## ZrPtS2Se2 in P3m1, neutral Se-on-Pt antisite, 24-atom cell, from the pure elements
r²SCAN+D3(BJ) results
defect formation enthalpy ΔH$_{f}$: 2.19 eV